{"formula": "chalcopyrite ZnGeAs₂", "sg": "I4̄2d", "xc": "r2SCAN+rVV10", "density [g/cc]": 5.37, "formation energy with respect to competing phases [meV/atom]": -65, "cohesive energy of the solid [eV/atom]": 3.18, "measured": "density 5.32 g/cm³ (chalcopyrite)"}
{"formula": "Tm₃Ru₂Ga₉", "sg": "Immm", "xc": "r2SCAN meta-GGA", "density [g/cc]": 9.22, "formation energy with respect to competing phases [meV/atom]": -6, "Fermi-level density of states [per eV per atom]": 0.28}